- LiPm2IrO6 in P2_1/c: r²SCAN shifted to the HSE06 gap n∞ 2.54, electronic contribution to the dielectric constant 6.46, real part of the complex refractive index at 589 nm 2.37, zero-frequency electronic birefringence Δn(0) 0.223, birefringence at 589 nm 0.854, E_onset (direct absorption, α = 1/μm) 1.60 eV
- Sr2MgPt4As3 in P-4m2: DFT (r2SCAN) imaginary dielectric function ε2 (interband only) at 3 eV 7.8, imaginary dielectric function ε2 (interband only) at 5 eV 5.1
- CsTlNbCl6 in C2/c: hybrid DFT (HSE06) theoretical minimum direct energy gap 1.64 eV
- CaIrGaAl3 in Pmma, 193Ir nuclear gamma resonance (NGR) spectrum: DFT (r2SCAN) iridium isomer shift referenced to metallic iridium 0.82 mm/s
- Ti2FeIr9 in P4/mmm: DFT (r2SCAN) ⟨q_Bader⟩(Ti) 1.64 e, ⟨q_Bader⟩(Fe) 0.91 e, ⟨q_Bader⟩(Ir) -0.47 e
- SrCu3 in Pmmn: DFT (r2SCAN) unscreened Drude plasma frequency ħω_p 5.16 eV, minimum unscreened ħω_p over polarizations 2.88 eV, energy of the lowest plasmon mode 7.09 eV, −ε′/ε″ (633 nm) 0.96, percentage of solar radiation absorbed by an opaque slab 32 %, visible light transmittance of a 10 nm film 44 %
- C8H15ClFNO4 in P-1: r²SCAN+rVV10 N 2p orbital occupancy per atom 4.0, centre of gravity of the occupied N 2p states with respect to the top of the valence band -6.86 eV, Cl 3p orbital occupancy per atom 5.7, centre of gravity of the occupied Cl 3p states with respect to the top of the valence band -0.33 eV, F 2p orbital occupancy per atom 5.3, centre of gravity of the occupied F 2p states with respect to the top of the valence band -4.38 eV
- CaSbF6 in R-3: DFT (r2SCAN) absolute value of the nuclear quadrupole coupling constant of antimony 9.12 MHz, highest-frequency Sb NQR line 2.74 MHz, EFG Vzz (F) 11.7 ×10²¹ V/m², fluorine electric field gradient (EFG) asymmetry parameter 0.07